DFT results

[DFT-PBEsol] Sb2AlNP2 [P3m1, #156]: min. optical phonon freq. at Γ (imag. as negative) = 31.73 cm-1